| formula | case | functional | remark | result |
|---|---|---|---|---|
| fcc Cu(111) / ~10 Å melt-quenched Ta2N / fcc Cu(111) junction | the lowest in energy of 3 small samples, listed from the bottom up, close-packed rows parallel, the two leads twinned | r2SCAN + Landauer transport | this method missed its lab check on sharp joins of pure metals; a learned potential made the glass | ASR (area-specific resistance) 2.77 fΩ m²; mean electron reflectance 75.6 %; Landauer conductance per unit cross-sectional area 0.2725 ×10¹⁵ S/m² |
| bare Ir(111) slab | Br atom (bonded to 3 Ir of the surface) of adsorbed atomic Br, coverage 0.98 per nm² | r2SCAN ΔSCF on r2SCAN+rVV10 geometries | - | Br 3d5/2 XPS peak position on a Fermi-referenced binding-energy scale calibrated with one measured line 69.26 eV |